Calculated properties

## NbMoCSi (P3m1), P3m1 order with 57% unlike pairs
rSCAN results
remark: doubtful: it includes the strain energy of another functional's geometry
energy per atom referenced to the P3m1-ordered phase with 14% unlike pairs: -2.718 meV per atom